{"formula": "LiAlGe₂N₄", "sg": "Pc, monoclinic", "case": "vacancy on the nitrogen sublattice", "xc": "the study of a defect in HSE06 (with r2SCAN's lattice and size correction)", "defect's donor level by HSE06, below the conduction-band bottom [eV]": 1.72, "defect's acceptor level by HSE06, above the valence-band top [eV]": 3.31, "distance of the anion vacancy's deepest level from a band edge, by HSE06 [eV]": 1.72}
{"formula": "InGa2AlAs4", "sg": "I-42m", "case": "interstitial H", "xc": "the study of a defect in HSE06 (with r2SCAN's lattice and size correction)", "defect's donor level by HSE06, below the conduction-band bottom [eV]": 0.38, "defect's deepest level by HSE06, from the nearer band edge [eV]": 0.38}
{"formula": "germanium(IV) selenide (GeSe₂)", "sg": "P2₁/c, monoclinic", "case": "vacancy on the selenium sublattice", "xc": "the study of a defect in HSE06 (with r2SCAN+rVV10's lattice and size correction)", "defect's donor level by HSE06, below the conduction-band bottom [eV]": 1.96, "defect's acceptor level by HSE06, above the valence-band top [eV]": 1.89, "distance of the anion vacancy's deepest level from a band edge, by HSE06 [eV]": 0.31}
{"formula": "LaBiSc₂O₆", "sg": "Pmc2₁, orthorhombic", "case": "substitutional zirconium impurity at the scandium site", "xc": "the study of a defect in HSE06 (with r2SCAN's lattice and size correction)", "defect's donor level by HSE06, below the conduction-band bottom [eV]": 1.12, "defect's acceptor level by HSE06, above the valence-band top [eV]": 3.36, "defect's deepest level by HSE06, from the nearer band edge [eV]": 1.12}
{"formula": "LaNdO₃", "sg": "Pna2₁, orthorhombic", "case": "vacancy on the oxygen sublattice", "xc": "the study of a defect in HSE06 (with r2SCAN's lattice and size correction)", "remark": "4f levels left out", "defect's donor level by HSE06, below the conduction-band bottom [eV]": 1.16, "defect's deepest level by HSE06, from the nearer band edge [eV]": 2.11}
{"formula": "Zn₃BeTe₄", "sg": "Pmn2₁, orthorhombic", "case": "hydrogen in an interstitial position", "xc": "the study of a defect in HSE06 (with r2SCAN+rVV10's lattice and size correction)", "defect's donor level by HSE06, below the conduction-band bottom [eV]": 1.71, "defect's acceptor level by HSE06, above the valence-band top [eV]": 0.90, "defect's deepest level by HSE06, from the nearer band edge [eV]": 0.90, "formation energy of interstitial H⁺ at the valence-band top, from H2 gas, by HSE06 [eV]": 1.37}
{"formula": "Ba₂Sr₄Al₃Sb₃O₁₈", "sg": "I4/mmm, tetragonal", "case": "vacancy on the oxygen sublattice", "xc": "the study of a defect in HSE06 (with r2SCAN's lattice and size correction)", "defect's donor level by HSE06, below the conduction-band bottom [eV]": 1.62}
{"formula": "delafossite copper(I) gallium oxide", "case": "vacancy on the oxygen sublattice", "xc": "the study of a defect in HSE06 (with r2SCAN's lattice and size correction)", "defect's donor level by HSE06, below the conduction-band bottom [eV]": 1.84, "distance of the anion vacancy's deepest level from a band edge, by HSE06 [eV]": 0.63}
{"formula": "ZnBeTe2", "sg": "I-42d", "case": "interstitial H", "xc": "the study of a defect in HSE06 (with r2SCAN's lattice and size correction)", "defect's donor level by HSE06, below the conduction-band bottom [eV]": 1.76, "defect's acceptor level by HSE06, above the valence-band top [eV]": 1.02, "defect's deepest level by HSE06, from the nearer band edge [eV]": 1.02, "formation energy of interstitial H⁺ at the valence-band top, from H2 gas, by HSE06 [eV]": 1.27}
{"formula": "LiMgCd₃InO₆", "sg": "C2, monoclinic", "case": "vacancy on the oxygen sublattice", "xc": "the study of a defect in HSE06 (with r2SCAN's lattice and size correction)", "defect's donor level by HSE06, below the conduction-band bottom [eV]": 0.23, "distance of the anion vacancy's deepest level from a band edge, by HSE06 [eV]": 0.33}
{"formula": "SrCa2SnTe4", "sg": "Fmm2", "case": "interstitial H", "xc": "the study of a defect in HSE06 (with r2SCAN's lattice and size correction)", "defect's donor level by HSE06, below the conduction-band bottom [eV]": 0.79, "defect's acceptor level by HSE06, above the valence-band top [eV]": 0.62, "defect's deepest level by HSE06, from the nearer band edge [eV]": 0.62, "formation energy of interstitial H⁺ at the valence-band top, from H2 gas, by HSE06 [eV]": 1.34}
{"formula": "GaAl₃Sb₃As", "sg": "Pmn2₁, orthorhombic", "case": "hydrogen in an interstitial position", "xc": "the study of a defect in HSE06 (with r2SCAN+rVV10's lattice and size correction)", "defect's donor level by HSE06, below the conduction-band bottom [eV]": 0.92, "defect's acceptor level by HSE06, above the valence-band top [eV]": 0.48, "defect's deepest level by HSE06, from the nearer band edge [eV]": 0.48, "formation energy of interstitial H⁺ at the valence-band top, from H2 gas, by HSE06 [eV]": 1.47}
{"formula": "aluminium monotelluride (AlTe)", "sg": "C2/m, monoclinic", "case": "substitutional antimony impurity at the tellurium site", "xc": "the study of a defect in HSE06 (with r2SCAN+rVV10's lattice and size correction)", "defect's donor level by HSE06, below the conduction-band bottom [eV]": 2.16, "defect's acceptor level by HSE06, above the valence-band top [eV]": 0.60, "defect's deepest level by HSE06, from the nearer band edge [eV]": 0.60}
{"formula": "AgCuAl₂Te₄", "sg": "I4̄, tetragonal", "case": "hydrogen in an interstitial position", "xc": "the study of a defect in HSE06 (with r2SCAN's lattice and size correction)", "defect's donor level by HSE06, below the conduction-band bottom [eV]": 1.34, "defect's acceptor level by HSE06, above the valence-band top [eV]": 0.79, "defect's deepest level by HSE06, from the nearer band edge [eV]": 0.79, "formation energy of interstitial H⁺ at the valence-band top, from H2 gas, by HSE06 [eV]": 1.19}
{"formula": "orthorhombic zinc silicon nitride", "case": "substitutional boron impurity at the silicon site", "xc": "the study of a defect in HSE06 (with r2SCAN's lattice and size correction)", "defect's donor level by HSE06, below the conduction-band bottom [eV]": 3.92, "defect's acceptor level by HSE06, above the valence-band top [eV]": 0.91, "defect's deepest level by HSE06, from the nearer band edge [eV]": 0.91}
{"formula": "ZnBe₄Te₅", "sg": "I4̄, tetragonal", "case": "hydrogen in an interstitial position", "xc": "the study of a defect in HSE06 (with r2SCAN+rVV10's lattice and size correction)", "defect's donor level by HSE06, below the conduction-band bottom [eV]": 1.89, "defect's acceptor level by HSE06, above the valence-band top [eV]": 0.87, "defect's deepest level by HSE06, from the nearer band edge [eV]": 0.87, "formation energy of interstitial H⁺ at the valence-band top, from H2 gas, by HSE06 [eV]": 1.46}